Cs₂Pd(CO₃)₂ in No. 12 by r2SCAN meta-GGA => cell volume per atom 18 Å3/atom
SrAg₂SiS₄ in No. 23 by r2SCAN meta-GGA => effective electron mass in the a direction 0.22 mₑ, b-axis electron effective mass 0.31 mₑ, electron m* (∥ c) 0.48 mₑ
Sc₂Ni₂BiSb in No. 6 by r2SCAN shifted to the HSE06 gap with spin–orbit coupling => calculated excess of the optical onset over the energy gap 0.78 eV, lowest photon energy with direct absorption coefficient α_dir ≥ 10 μm⁻¹ 1.25 eV, direct optical absorption coefficient α at λ = 589 nm 45 per μm, photovoltaic efficiency limit of a 0.5 μm film from direct optical transitions 2.3 %
Cd₂(BO₃)(OH)·H₂O in No. 1 by r2SCAN meta-GGA => CBM effective mass 0.42 mₑ